Calculated properties

Crystal & System & Method & Remark & Result \\
\hline
amorphous SiO$_2$ with 4.1 OH/nm² & reaction [C4H9O3P]H* + RuCp2 → [C4H9O3P]Ru(C5H5)* + CpH (RuCp2 = bis(cyclopentadienyl)ruthenium) at a full inhibitor layer of butylphosphonic acid (bound by BuPO3H2 + OH* → PC4H10O3* + H2O; 3.4 per nm²), less one molecule per cell,, 1.45 nm² surface unit cell, gas-phase pressure of 10 Pa & transition-state theory on HSE06-D3(BJ)//r2SCAN+rVV10 & not checked against measurements; one patch of a glass that a learned potential made; the slab has a lower form; with estimated vibrations & Arrhenius activation energy referenced to the adsorbed state at 250 °C 2.30 eV; log10 of the first-order rate constant for reaction of the adsorbed species, in s⁻¹, at 250 °C -10.6; decadic logarithm of the reverse reaction rate constant, k in s⁻¹, at 250 °C 2.2; Arrhenius activation energy for desorption of the gaseous product at 250 °C 1.41 eV; log10 of the rate coefficient for desorption of the gaseous product in s⁻¹ at 250 °C 4.4; log10 of the reaction probability per impingement at T = 250 °C -18.5 \\
a-WO$_3$ with 4.1 OH/nm² (W native oxide model) & reaction MoO2(acac)2 → MoO2(acac)* + acac* (MoO2(acac)2 = bis(acetylacetonato)dioxomolybdenum), 1.46 nm² surface unit cell, gas-phase pressure of 10 Pa & transition-state theory on rev-vdW-DF2//r2SCAN+rVV10 & this method missed its lab check on sticking probabilities; from a constrained structure, not a true saddle; one patch of a glass that a learned potential made; with estimated vibrations & Arrhenius activation energy referenced to the adsorbed state at 250 °C 1.74 eV; log10 of the first-order rate constant for reaction of the adsorbed species, in s⁻¹, at 250 °C -5.7; decadic logarithm of the reverse reaction rate constant, k in s⁻¹, at 250 °C -7.6; log10 of the reaction probability per impingement at T = 250 °C -13.5 \\
Si(100)-(2×1):Cl with one Cl per dimer atom & reaction Cl* + Si2H6 → H* + SiH2(SiH3)Cl, 1.18 nm² surface unit cell, gas-phase pressure of 10 Pa & transition-state theory on r2SCAN+rVV10 & this method missed its lab check on sticking probabilities; a lower, reacted state exists & Arrhenius activation energy referenced to the adsorbed state at 250 °C 1.56 eV; log10 of the prefactor of the reaction from the adsorbed state in s⁻¹ at 250 °C 11.1; log10 of the first-order rate constant for reaction of the adsorbed species, in s⁻¹, at 250 °C -3.9; decadic logarithm of the reverse reaction rate constant, k in s⁻¹, at 250 °C -0.3; log10 of the reaction probability per impingement at T = 250 °C -17.6 \\
amorphous Si$_3$N$_4$ with surface densities of 4.3 NH$_2$ and 4.3 NH per nm² & reaction N-H* + Ru(EtCp)2 → N-Ru(EtCp)* + EtCpH (Ru(EtCp)2 = bis(ethylcyclopentadienyl)ruthenium) at a full inhibitor layer of acetylacetone (enol) (bound by Hacac + NH2* → C5H7O2* + NH3; 3.4 per nm²), 1.16 nm² surface unit cell, gas-phase pressure of 10 Pa & transition-state theory on optB88-vdW//r2SCAN+rVV10 & not checked against measurements; from a constrained structure, not a true saddle; its edge-sharing tetrahedra may be unusually reactive; one patch of a glass that a learned potential made; the slab has a lower form; with estimated vibrations & Arrhenius activation energy referenced to the adsorbed state at 250 °C 6.25 eV; log10 of the first-order rate constant for reaction of the adsorbed species, in s⁻¹, at 250 °C -47.2; log10 of the reaction probability per impingement at T = 250 °C -57.4 \\
amorphous Al$_2$O$_3$ with 7.2 OH/nm² & reaction [C6H6N]* + Mo(NtBu)2(NMe2)2 → NMe2* + [C6H6N]Mo(NtBu)2(NMe2) (Mo(NtBu)2(NMe2)2 = bis(tert-butylimido)bis(dimethylamido)molybdenum) at a full inhibitor layer of aniline (bound by aniline + OH* → C6H6N* + H2O; 4.5 per nm²), 1.11 nm² surface unit cell, gas-phase pressure of 10 Pa & transition-state theory on HSE06-D3(BJ)//r2SCAN+rVV10 & not checked against measurements; a higher saddle may lie on the way; a surface atom is drawn up, over an unknown barrier; an inhibitor lifts off the surface, over an unknown barrier; crowded by its periodic images; from a constrained structure, not a true saddle; includes a rearrangement of the surface; one patch of a glass that a learned potential made; the slab has a lower form; the top may be a constrained point on the way into the layer; with estimated vibrations & Arrhenius activation energy referenced to the adsorbed state at 250 °C 3.41 eV; log10 of the first-order rate constant for reaction of the adsorbed species, in s⁻¹, at 250 °C -22.7 \\
clean (110) surface of molybdenum & reaction MoO2Cl2 → MoOCl2* + O* at a full inhibitor layer of thiophene (bound by thiophene → C4H4S*; 2.6 per nm²), 1.54 nm² surface unit cell, gas-phase pressure of 10 Pa & transition-state theory on rev-vdW-DF2//r2SCAN+rVV10 & not checked against measurements; with estimated vibrations & Arrhenius activation energy referenced to the adsorbed state at 400 °C 0.84 eV; log10 of the first-order rate constant for reaction of the adsorbed species, in s⁻¹, at 400 °C 6.9; decadic logarithm of the reverse reaction rate constant, k in s⁻¹, at 400 °C 12.6; lg(r$_f$ / s⁻¹) per site, reverse reaction excluded, T = 400 °C 4.2 \\
bare Cu(110) & reaction HfCl4 → HfCl3* + Cl*, 1.08 nm² cell, gas at 10 Pa & transition-state theory on r2SCAN+rVV10 & this method missed its lab check on sticking probabilities; the saddle may be that of another motion & Arrhenius activation energy referenced to the adsorbed state at 250 °C 0.64 eV; log10 of the prefactor of the reaction from the adsorbed state in s⁻¹ at 250 °C 13.2; log10 of the first-order rate constant for reaction of the adsorbed species, in s⁻¹, at 250 °C 7.0; decadic logarithm of the reverse reaction rate constant, k in s⁻¹, at 250 °C 10.9; lg(r$_f$ / s⁻¹) per site, reverse reaction excluded, T = 250 °C 4.1 \\
bare C54-TiSi2(001) & reaction HfCl4 → HfCl3* + Cl* at a full inhibitor layer of acetic acid (bound by AcOH → C2H3O2* + H*; 3.2 per nm²), 1.57 nm² cell, gas at 10 Pa & transition-state theory on optB88-vdW//r2SCAN+rVV10 & not checked against measurements; from a constrained structure, not a true saddle; the slab has a lower form; with estimated vibrations & Arrhenius activation energy referenced to the adsorbed state at 250 °C 0.55 eV; log10 of the first-order rate constant for reaction of the adsorbed species, in s⁻¹, at 250 °C 7.8; decadic logarithm of the reverse reaction rate constant, k in s⁻¹, at 250 °C 10.0; lg(r$_f$ / s⁻¹) per site, reverse reaction excluded, T = 250 °C 4.1 \\
clean (0001) surface of ruthenium & reaction MoO2Cl2 → MoO2Cl* + Cl* at a full inhibitor layer of butylphosphonic acid (bound by BuPO3H2 → PC4H10O3* + ½ H2; 5.7 per nm²), 1.57 nm² surface unit cell, gas-phase pressure of 10 Pa & transition-state theory on rev-vdW-DF2//r2SCAN+rVV10 & not checked against measurements; an inhibitor lifts off the surface, over an unknown barrier; includes a rearrangement of the surface; the adsorbed precursor is ionized, so this holds only at about one per cell; the inhibitors move aside, over an unknown barrier; the reference layer relaxed to a lower form; the top may be a constrained point on the way into the layer; with estimated vibrations & Arrhenius activation energy referenced to the adsorbed state at 400 °C 0.69 eV; log10 of the first-order rate constant for reaction of the adsorbed species, in s⁻¹, at 400 °C 7.1; lg(r$_f$ / s⁻¹) per site, reverse reaction excluded, T = 400 °C 0.1 \\
hydroxylated (-111) surface of monoclinic ZrO$_2$, with 4.5 bridging OH groups per nm² & reaction [C4H10O3P]H* + Hf(NMe2)4 → [C4H10O3P]Hf(NMe2)3* + HNMe2 (Hf(NMe2)4 = tetrakis(dimethylamido)hafnium) at a full inhibitor layer of butylphosphonic acid (bound by BuPO3H2 + OH* → PC4H10O3* + H2O; 4.5 per nm²), 1.33 nm² surface unit cell, gas-phase pressure of 10 Pa & transition-state theory on optB88-vdW//r2SCAN+rVV10 & not checked against measurements; an unconfirmed saddle; the reference layer relaxed to a lower form; with estimated vibrations & Arrhenius activation energy referenced to the adsorbed state at 250 °C 0.45 eV; log10 of the first-order rate constant for reaction of the adsorbed species, in s⁻¹, at 250 °C 5.5; log10 of the reaction probability per impingement at T = 250 °C -5.0 \\
amorphous HfO$_2$ with 6.7 OH/nm² & reaction [C2H3O2]* + HfCl4 → Cl* + [C2H3O2]HfCl3* at a full inhibitor layer of acetic acid (bound by AcOH + OH* → C2H3O2* + H2O; 6.7 per nm²), less one molecule per cell,, 1.19 nm² surface unit cell, gas-phase pressure of 10 Pa & transition-state theory on HSE06-D3(BJ)//r2SCAN+rVV10 & not checked against measurements; an unconfirmed saddle; one patch of a glass that a learned potential made; with estimated vibrations & Arrhenius activation energy referenced to the adsorbed state at 250 °C 1.57 eV; log10 of the first-order rate constant for reaction of the adsorbed species, in s⁻¹, at 250 °C -2.0; lg(r$_f$ / s⁻¹) per site, reverse reaction excluded, T = 250 °C -2.0 \\
clean (110) surface of tungsten & reaction MoCl5 → MoCl4* + Cl* at a full inhibitor layer of tris(dimethylamino)(methyl)silane (bound by SiMe(NMe2)3 → SiC5H15N2* + C2H6N*; 1.3 per nm²), 1.48 nm² surface unit cell, gas-phase pressure of 10 Pa & transition-state theory on rev-vdW-DF2//r2SCAN+rVV10 & not checked against measurements; the inhibitors move aside, over an unknown barrier; with estimated vibrations & Arrhenius activation energy referenced to the adsorbed state at 400 °C 0.28 eV; log10 of the first-order rate constant for reaction of the adsorbed species, in s⁻¹, at 400 °C 11.1; decadic logarithm of the reverse reaction rate constant, k in s⁻¹, at 400 °C 11.8; lg(r$_f$ / s⁻¹) per site, reverse reaction excluded, T = 400 °C 4.1 \\
bare CoSi2(111), ending in a Si-Co-Si trilayer & reaction HfCl4 → HfCl3* + Cl*, 1.10 nm² cell, gas at 10 Pa & transition-state theory on r2SCAN+rVV10 & this method missed its lab check on sticking probabilities; a higher saddle may lie on the way; an unconfirmed saddle; with estimated vibrations & Arrhenius activation energy referenced to the adsorbed state at 250 °C 0.11 eV; log10 of the prefactor of the reaction from the adsorbed state in s⁻¹ at 250 °C 13.1; log10 of the first-order rate constant for reaction of the adsorbed species, in s⁻¹, at 250 °C 12.1; decadic logarithm of the reverse reaction rate constant, k in s⁻¹, at 250 °C 11.0; lg(r$_f$ / s⁻¹) per site, reverse reaction excluded, T = 250 °C 4.1 \\
amorphous Ta2O5 with 4.7 OH per nm² & reaction O-H* + Ru(EtCp)2 → O-Ru(EtCp)* + EtCpH (Ru(EtCp)2 = bis(ethylcyclopentadienyl)ruthenium) at a full inhibitor layer of ethanol (bound by EtOH + OH* → C2H5O* + H2O; 4.7 per nm²), less one molecule per cell,, 1.27 nm² cell, gas at 10 Pa & transition-state theory on rev-vdW-DF2//r2SCAN+rVV10 & not checked against measurements; from a constrained structure, not a true saddle; one patch of a glass that a learned potential made; the slab has a lower form; with estimated vibrations & Arrhenius activation energy referenced to the adsorbed state at 250 °C 1.71 eV; log10 of the first-order rate constant for reaction of the adsorbed species, in s⁻¹, at 250 °C -4.5; decadic logarithm of the reverse reaction rate constant, k in s⁻¹, at 250 °C 10.3; log10 of the reaction probability per impingement at T = 250 °C -17.0 \\
clean (111) surface of platinum & reaction [C2H4O]H* + MoO2Cl2 → [C2H4O]MoO2Cl* + HCl at a full inhibitor layer of ethanol (bound by EtOH → C2H5O* + ½ H2; 4.2 per nm²), 1.67 nm² surface unit cell, gas-phase pressure of 10 Pa & transition-state theory on optB88-vdW//r2SCAN+rVV10 & not checked against measurements; an unconfirmed saddle; the reference layer relaxed to a lower form; with estimated vibrations & Arrhenius activation energy referenced to the adsorbed state at 400 °C 0.41 eV; log10 of the first-order rate constant for reaction of the adsorbed species, in s⁻¹, at 400 °C 10.2; decadic logarithm of the reverse reaction rate constant, k in s⁻¹, at 400 °C 11.2; log10 of the reaction probability per impingement at T = 400 °C -3.7 \\
model ruthenium native oxide, disordered RuO$_2$ on Ru(0001), OH density 3.8 per nm² & reaction O-H* + SiMe3(NMe2) → O-SiMe3* + HNMe2 (SiMe3(NMe2) = (dimethylamino)trimethylsilane), 1.57 nm² surface unit cell, gas-phase pressure of 10 Pa & transition-state theory on optB88-vdW//r2SCAN+rVV10 & r2SCAN+rVV10 missed its lab check on sticking probabilities; a structure isn't fully relaxed; includes a change of the surface's moments; includes a rearrangement of the surface; its electronic state is in doubt; one patch of a glass that a learned potential made; other bonds change too; with estimated vibrations & Arrhenius activation energy referenced to the adsorbed state at 250 °C 0.91 eV; log10 of the first-order rate constant for reaction of the adsorbed species, in s⁻¹, at 250 °C 6.2 \\
a-MoO$_3$ with 4.1 OH/nm² (Mo native oxide model) & reaction O-H* + MoF6 → O-MoF5* + HF, 1.46 nm² surface unit cell, gas-phase pressure of 10 Pa & transition-state theory on r2SCAN+rVV10 & this method missed its lab check on sticking probabilities; a higher saddle may lie on the way; an unconfirmed saddle; an upper limit; from a constrained structure, not a true saddle; one patch of a glass that a learned potential made & Arrhenius activation energy referenced to the adsorbed state at 250 °C 1.07 eV; log10 of the prefactor of the reaction from the adsorbed state in s⁻¹ at 250 °C 13.4; log10 of the first-order rate constant for reaction of the adsorbed species, in s⁻¹, at 250 °C 3.1; log10 of the reaction probability per impingement at T = 250 °C -10.5 \\
clean TiN(100) surface & reaction MoO2Cl2 → MoO2Cl* + Cl* at a full inhibitor layer of butanal (bound by butanal → C4H7O* + ½ H2; 5.6 per nm²), 1.78 nm² surface unit cell, gas-phase pressure of 10 Pa & transition-state theory on optB88-vdW//r2SCAN+rVV10 & not checked against measurements; from a constrained structure, not a true saddle; its electronic state is in doubt; the top may be a constrained point on the way into the layer; with estimated vibrations & Arrhenius activation energy referenced to the adsorbed state at 400 °C 1.01 eV; log10 of the first-order rate constant for reaction of the adsorbed species, in s⁻¹, at 400 °C 4.6; lg(r$_f$ / s⁻¹) per site, reverse reaction excluded, T = 400 °C -3.1 \\
AlN(0001) with 3/4 ML NH$_2$ and 1/4 ML NH$_3$ on the top-layer Al atoms & reaction N-H* + MoF6 → N-MoF5* + HF, 1.00 nm² surface unit cell, gas-phase pressure of 10 Pa & transition-state theory on optB88-vdW//r2SCAN+rVV10 & r2SCAN+rVV10 missed its lab check on sticking probabilities; a lower path may exist; a proton moves first, over the path's highest saddle; includes a surface proton's move; other bonds change too; the polar slab has an unscreened field & Arrhenius activation energy referenced to the adsorbed state at 250 °C 0.39 eV; log10 of the first-order rate constant for reaction of the adsorbed species, in s⁻¹, at 250 °C 9.7 \\
clean (111) surface of rhodium & reaction HfCl4 → HfCl3* + Cl*, 0.99 nm² surface unit cell, gas-phase pressure of 10 Pa & transition-state theory on optB88-vdW//r2SCAN+rVV10 & r2SCAN+rVV10 missed its lab check on sticking probabilities; its electronic state is in doubt; r2SCAN+rVV10's magnetism here may be an artefact & Arrhenius activation energy referenced to the adsorbed state at 250 °C 0.23 eV; log10 of the first-order rate constant for reaction of the adsorbed species, in s⁻¹, at 250 °C 10.5; decadic logarithm of the reverse reaction rate constant, k in s⁻¹, at 250 °C 11.4; lg(r$_f$ / s⁻¹) per site, reverse reaction excluded, T = 250 °C 4.1 \\
GaN(0001) with 3/4 ML OH and 1/4 ML H$_2$O on the top-layer Ga atoms & reaction OH* + BuSH → SBu* + H2O (BuSH = butanethiol), 1.05 nm² surface unit cell, gas-phase pressure of 10 Pa & transition-state theory on rev-vdW-DF2//r2SCAN+rVV10 & this method missed its lab check on sticking probabilities; a lower path may exist; other bonds change too; the polar slab has an unscreened field; the slab has a lower form & Arrhenius activation energy referenced to the adsorbed state at 250 °C 1.05 eV; log10 of the first-order rate constant for reaction of the adsorbed species, in s⁻¹, at 250 °C 0.4; decadic logarithm of the reverse reaction rate constant, k in s⁻¹, at 250 °C 2.0; log10 of the reaction probability per impingement at T = 250 °C -12.4 \\